First-principles data

At the r2SCAN+rVV10 level, the reaction Nb-O + NH3 → Nb-NH2 + H-O of one molecule with one Nb-O bond in amorphous phase of Nb<sub>2</sub>O<sub>5</sub> (at one 2.01 Å bond picked as typical, with the attacked Nb bonded to 5 O, and the leaving O to 3 Nb at angles of 105° and 124° to the bond, at the transition state) (remark: a learned potential made the glass; other bonds change too) shows a partial charge of the attacked niobium from Bader analysis of 2.73 e, a Bader charge on the leaving O atom of -1.22 e, a Bader charge of the nitrogen from the molecule of -1.33 e and a partial charge (Bader) on the transferred H of 0.63 e.